{"compound": "Ga2O3", "space_group": "C2/m", "system": "β-Ga2O3 type, a > c > b, monoclinic angle 104°, pure shear stress on the (100) plane in the [00-1] direction", "method": "RPBE", "remark": "not checked against measurements", "engineering shear strain at the peak stress [%]": 17.5}
{"compound": "Si–O bond cleavage in SiF3-OSi(OSiH3)3 (a cluster model of SiO2) by HF2⁻ in aqueous solution", "system": "plus 3 explicit H2O, etchant conc. 1 M, proceeding associatively", "method": "ωB97M-V/SMD//B3LYP-D4", "remark": "this method missed its lab check; no saddle was found, so a constrained structure stands in for it", "Gibbs energy of the first transition state relative to the separated reactants (Si-F forms, 25 °C) [kJ/mol]": 24.1, "Gibbs energy of the fourth transition state relative to the separated reactants (Si-O breaks, 25 °C) [kJ/mol]": -29.6}
{"compound": "Al3Sc", "space_group": "Pm-3m", "system": "Rh migration by the vacancy mechanism, on Al's site, paired with a vacancy of Al, rich limits set by the pure elements or spontaneous vacancies, ignoring other compounds", "method": "optB86b-vdW on r2SCAN geometries", "remark": "the same calculation in r2SCAN missed its lab check; diffusion in real samples may be far faster", "activation energy of diffusion with equilibrium vacancies (Al-rich) [eV]": 3.16, "activation energy of diffusion with equilibrium vacancies (Sc-rich) [eV]": 2.52}
{"compound": "substrate-free Hf0.5Zr0.5O2 film 6 cation layers thick, cut parallel to the (100) plane of the non-polar Pbcn crystal", "system": "-1.5% equibiaxial strain, adsorbate-free, plane-by-plane Hf/Zr alternation, hkl relative to a 4.9 × 5.7 × 5.2 Å cell", "method": "r2SCAN+rVV10", "remark": "not checked against measurements; it may have no barrier to the lower form; only metastable", "surface stress along the cell's 5.13 Å edge (positive if tensile) [N/m]": 2.22, "surface stress perpendicular to the cell's 5.13 Å edge (positive if tensile) [N/m]": 5.77, "magnitude of the shear surface stress along the cell's 5.13 Å edge [N/m]": 0.02}